Calculated properties

* uncovered (0001) face of cobalt, surface Co atom (bonded to 9 Co, and to 2 C of the adsorbate; 0.1 Å above the adsorbate-free surface's top heavy atom) beside the adsorbed product of the step aniline → NHPh* + H* (aniline dissociates at a bond to H), coverage = 1.19/nm2: RPBE ΔSCF on r2SCAN+rVV10 geometries (remark: its lab check passed, but had no case like this; its calibration, in a metal, may not carry over; the product may have lower forms; about the mean of a spin-split line) Co 2p3/2 core-electron binding energy (CEBE) from EF on a scale anchored to one measured line 778.20 eV
* gas-phase dissociative ionization e⁻ + Ru(acac)(CO)2 → Ru(CO)2⁺ + acac + 2 e⁻, acac: acetylacetonato: r2SCAN-D4//ωB97X-D3(BJ) (remark: not checked against measurements) thermochemical onset at 0 K 12.04 eV
* Si, N_i-Ge_Si complex, q = 0, S = 1/2, approximate Cs symmetry: DD-PBE0 on HSE06 geometries total spin population on the Ge atoms 0.00 electrons, total spin population on the N atoms 0.02 electrons, total spin population on the Si atoms 0.98 electrons
* zinc- and vanadium-codoped wurtzite AlN, with 8.33% and 4.17% of cation sites occupied, respectively, no applied stress, one quasirandom Al42Zn4V2N48 supercell, lowest-energy route found for polarity inversion of 48 f.u., path unconstrained: r2SCAN+rVV10 VTS per cation 21.44 Å^3, transition-state c/a ratio 1.612, computed Eg (at the transition state) 1.44 eV
* amorphous In-Ga-Zn-O (In:Ga:Zn = 10:1:1), O atom (bonded to 4 In; 3.48 Å from the defect) at interstitial H (charge -1; as a hydroxyl; nearest metals In at 2.6 Å, In at 2.6 Å, In at 2.6 Å, In at 2.7 Å and In at 3.4 Å): LAK on r2SCAN geometries (remark: such values missed their lab check; a learned potential made the glass; it may ionize in a larger cell; metals trap two of the electrons, and in HSE06 such forms are almost never as stable as charge +1) oxygen-17 quadrupolar coupling C_Q 2.12 MHz
* second intermediate in the aqueous cleavage of the Zn-O bond of Zn(OH)(H2O)2-OIn(OH)2(H2O) (a cluster model of an oxide of In, Ga, Zn or Sn, such as IGZO or ITO) by oxalic acid, 3 further explicit waters, etchant at 1 mol/L, a path on which the metal first binds the new group; at this point: with the bond whole and a new group other than water on the metal: ωB97M-V/SMD//B3LYP-D4 Wiberg bond index of the Zn–O bond to the leaving group 0.16, IAO net charge q(Zn) of the central atom 1.57 e, intrinsic atomic orbital (IAO) charge of the departing oxygen -1.02 e
* amorphous Ta2O5 with 4.7 OH per nm², reaction O-H* + Ru(EtCp)2 → O-Ru(EtCp)* + EtCpH (Ru(EtCp)2 = bis(ethylcyclopentadienyl)ruthenium) at a full inhibitor layer of trimethoxy(propyl)silane (bound by Si(nPr)(OMe)3 + H* → SiC5H13O2* + CH4O; 1.6 per nm²), less one molecule per cell,, 1.27 nm² cell: rev-vdW-DF2//r2SCAN+rVV10 (remark: not checked against measurements; from a constrained structure, not a true saddle; one patch of a glass that a learned potential made; the slab has a lower form) energy of the transition state with respect to the separated reactants -0.06 eV, activation barrier relative to the adsorbed state 0.95 eV, shift of the transition-state energy by the inhibitor, inhibited less uninhibited surface, each at its best site -0.34 eV
* boron-doped silicon (Fd-3m) with a substitutional dopant concentration of 2.3×10²⁰ cm⁻³ (0.463 at.%), without spin-orbit coupling, periodic arrangement of neutral dopant atoms, undoped bulk r2SCAN cell dimensions: LAK on r2SCAN geometries (remark: the same calculation in HSE06 missed its lab check) conductivity effective mass of the undoped host with the same number of holes in the rigid-band model 0.349 m0, rigid-band unscreened plasma energy of the pristine host at equal hole density 0.953 eV
* SiO2 on Si0.75Ge0.25(110) strained to Si, Si atom (bonded to 3 O at 1.63 to 1.64 Å and 1 Si at 2.38 Å; 1.4 Å from the defect's centre; 5.4 Å into the amorphous SiO2 from the interface) at an O vacancy (charge 0; 4.7 Å into the amorphous SiO2 from the interface) in a stack: HSE06 (remark: one small model of the interface) ground-state Si partial charge from intrinsic atomic orbitals 1.37 e
* reaction Ru(MeCp)2(g) + 24 H2O(g) → Ru(s) + 12 CO2(g) + 31 H2(g): ωB97M(2) with measured sublimation enthalpies (remark: the same calculation in ωB97M-V missed its lab check) enthalpy of reaction at 298 K 9.87 eV
* polar orthorhombic (Pca21) HfO2 with Al on 6.25% of the cation sites and compensating vacancies on 1.56% of the O sites, with the dopants filling adjacent cation planes in turn, normal to the polar phase's b axis, stress-free, Hf30Al2O63 cell, single domain, axis 1 the long one and 3 along the polarization as counted from fluorite: PBEsol (remark: not checked against measurements) elastic stiffness C11 319 GPa, elastic stiffness C22 382 GPa, elastic stiffness C33 382 GPa, elastic stiffness C23 125 GPa, elastic stiffness C13 93 GPa, elastic stiffness C12 127 GPa
* the aqueous reaction HF + Ga(OH)2(AsH2)(H2O) → AsH3 + GaF(OH)2(H2O), undissociated molecules at 1 mol/L in pure water, no explicit solvent: LC-ωPBE-D3(BJ)/SMD//B3LYP-D4 (remark: checked against only a few measurements; the continuum hydrates HF too weakly) change in Gibbs energy on reaction at 25 °C -45.8 kJ mol⁻¹
* gas-phase dissociative electron attachment e⁻ + SnEt2Cl2 → SnEtCl2⁻ + C2H5: r2SCAN-D4//ωB97X-D3(BJ) (remark: not checked against measurements) thermochemical onset at 0 K -0.57 eV
* EtOH adsorbed on α-cristobalite SiO2(101) with 4.9 F per nm², adsorbed without dissociation, 0.61/nm²: ωB97M-V//r2SCAN+rVV10 (remark: not checked against measurements) adsorption energy (negative if bound) -0.50 eV
* amorphous SiC:H with a hydrogen content of 42 at.% (simulation cell Si40C44H60), reaction Si-C + NH3 → Si-NH2 + H-C of one molecule with one Si-C bond, at one 1.88 Å bond picked as typical, with the attacked Si bonded to 4 C, and the leaving C to 2 H and 2 Si at angles of 107°, 108° and 111° to the bond, in the product: r2SCAN+rVV10 (remark: the glass is a bond-switching model) Bader charge on Si at the site of attack 2.82 e, atoms-in-molecules (AIM) net charge of the leaving carbon -0.71 e, q_Bader(N of the molecule) -1.55 e, Bader effective charge of the H atom that undergoes transfer 0.00 e
* gaseous SiMe2(OMe), name: methoxodimethylsilicon: binary-encounter-Bethe (BEB) theory on Hartree-Fock orbitals with an ωB97M-V threshold (remark: not checked against measurements) kiz (Maxwellian, Te = 2 eV) 6.3e-16 m³/s, kiz (Maxwellian, Te = 3 eV) 3.5e-15 m³/s, kiz (Maxwellian, Te = 5 eV) 1.9e-14 m³/s, kiz (Maxwellian, Te = 10 eV) 9.2e-14 m³/s
* Ca2AgSi3 in Fmmm, #69, r2SCAN-optimized geometry with lattice parameters a < b < c: PBEsol + Boltzmann transport with a constant relaxation time (remark: the same calculation in r2SCAN missed its lab check on Hall coefficients for a constant mean free path; the mean Hall coefficient's sign depends on the scattering that is assumed; so anisotropic that a polycrystal's value can lie far from the mean) low-field Hall coefficient R0 for H ∥ a at T = 295 K 3.98 ×10⁻¹⁰ m³/C, low-field ordinary Hall constant at 295 K for a field applied along the b direction (positive if hole-like) -13.4 ×10⁻¹⁰ m³/C, initial slope dρ_H/dB of the ordinary Hall resistivity at 295 K for B ∥ c (negative if electron-like) 13.8 ×10⁻¹⁰ m³/C, direction-averaged ordinary low-field Hall coefficient RH at 295 K (negative for electrons) 1.45 ×10⁻¹⁰ m³/C
* hydrogen interstitial in melt-quenched amorphous InGaZnO4 (270 K/ps), 168-atom model no. 8: HSE06 (relaxed in HSE06) + transition-state theory with r2SCAN prefactors (remark: a learned potential made the glass; the activation energy is too high, to judge by measurements) Arrhenius activation energy of the defect diffusivity (q = +1, 100–400 °C) 1.09 eV, log10 of the frequency factor D0 for diffusion in cm²/s, charge +1, 100–400 °C -1.6
* HfSi in Pnma, #62, N_i: RPBE + defect scattering theory (remark: not checked against measurements; only the initial slope, as a whole at.% may add far less; spin-orbit coupling would change it) isotropic average of the dilute-limit defect resistivity per at.% 69.9 μΩ cm per at.%
* Pt(111) without adsorbates, one impact of a neutral 4 eV Xe atom, polar angle of incidence 45°, impact parameters of 0.92 Å and 1.05 Å with respect to two first-layer Pt atoms, surface temperature 0 K, evaluated when the force on the projectile peaks: r2SCAN+rVV10 on r2SCAN geometries (remark: not checked against measurements; one trajectory, not a mean) potential energy referenced to the undisturbed surface and a distant projectile 1.63 eV
* isolated neutral Ne–Cr atom pair, projectile: Ne, target: Cr at rest, energy: lab frame, scattering: classical, potential: repulsive part, state: lowest found: scalar-relativistic r2SCAN (remark: not checked against measurements) nuclear stopping cross-section Sn(E) at E = 139 eV 145 eV Å², nuclear stopping cross-section Sn(E) at E = 416 eV 230 eV Å², nuclear stopping cross-section Sn(E) at E = 1388 eV 366 eV Å², nuclear stopping cross-section Sn(E) at E = 4164 eV 486 eV Å²
* 4H-Ag in P63/mmc: LAK (remark: not checked against measurements) ρ₀λ product along a (constant mean free path approximation) 8.48 ×10⁻¹⁶ Ω m², (ρ₀λ)_c, constant mean free path 8.79 ×10⁻¹⁶ Ω m², (ρ₀λ)_avg, average over transport directions, constant mean free path 8.58 ×10⁻¹⁶ Ω m²
* gaseous NOI⁺, doublet, cation of: iodooxonitrogen: ωB97X-D3(BJ) R_N–O 1.080 Å, R_N–I 2.747 Å, iodine–nitrogen–oxygen angle 116 degrees
* rutile TiO2 with 1 Ti replaced by Y and 1 O by F in a supercell of 16 formula units, lowest-energy configuration found, relaxed to zero stress, space group Cm: LDA (remark: not checked against measurements; the rutile cell can't hold a distortion that may lower it) computed Eg 1.92 eV
* NbI5 + SiI3 → NbI4 + SiI4 reaction with all species adsorbed on Si-terminated NbSi2(10-12): RPBE//rev-vdW-DF2 (remark: close to its periodic image, so may depend on the cell's size; further bonds break past the saddle) reaction barrier referenced to the separately adsorbed reactants 0.88 eV
* gaseous MoOClBr⁻, doublet, anion of: bromochlorooxomolybdenum: ωB97X-D3(BJ) Mo Hirshfeld charge 0.21 e, O Hirshfeld charge -0.42 e, Cl Hirshfeld charge -0.39 e, Br Hirshfeld charge -0.40 e, Hirshfeld spin density on Mo 0.92, Hirshfeld spin density on O -0.03
* amorphous Al2O3 with 7.2 OH per nm², butylphosphonic acid adsorbed, 1.11 nm² cell: r2SCAN+rVV10 (remark: not checked against measurements; one patch of a glass that a learned potential made; the slab has a lower form) energy of molecular adsorption, with negative values meaning bound -2.61 eV
* zinc blende SiGe in F-43m, #216, C_i, ordered alloy, lowest-energy configuration for each charge state: r2SCAN (remark: not checked against measurements) lowest principal elastic dipole moment at charge -1 and EF = Ev (positive sign: defect expands the lattice) -5.7 eV, intermediate principal value of the elastic dipole tensor (positive = expansive) for charge state -1, Fermi level at the VBM 3.9 eV, largest elastic dipole eigenvalue at charge -1, Fermi energy at the valence-band maximum (positive if the lattice expands) 15.6 eV
* vapor-phase conversion of Ir(CH2CHCH2)(CO)2 into Ir(CH2CHCH2)(SiH2Cl)Cl(CO)2 via SiH2Cl2 oxidative addition: ωB97X-D3(BJ) activation entropy ΔS‡ at 298 K and 1 bar for the singlet pathway from isolated reactants -186.5 J/(mol K), ZPE(TS) − ΣZPE(isolated reactants) for the singlet path 4.2 kJ mol⁻¹
* ScNi2In in Fm-3m: HSE06 (remark: not checked against measurements; this method has a lower state, which isn't used) ballistic conductance per unit area across the (001) plane 0.759 ×10¹⁵ S/m², ballistic conductance per unit area across the (110) plane 0.829 ×10¹⁵ S/m², ballistic conductance per unit area across the (111) plane 0.884 ×10¹⁵ S/m², ballistic conductance per area, mean over all planes 0.827 ×10¹⁵ S/m²
* Pca2₁ ZrO2 with 12.5% Sb on cation sites, compensated by vacancies on 3.12% of O sites, fully relaxed at zero stress, one Zr28Sb4O62 special quasirandom structure, uniform switching path that exchanges the polar and spacer layers: HSE06 on r2SCAN+rVV10 geometries (remark: not checked against measurements) energy barrier to polarisation reversal, ΔEb 39.0 meV per formula unit
* CoAl in Pm-3m, #221, (110) antiphase boundary, biaxial strain ε∥ = −2% (compressive), shift vector 1/2[1-11], after in-plane sliding from the ideal registry: PBEsol on r2SCAN geometries (remark: the same calculation in r2SCAN missed its lab check) planar fault energy 1077 mJ/m²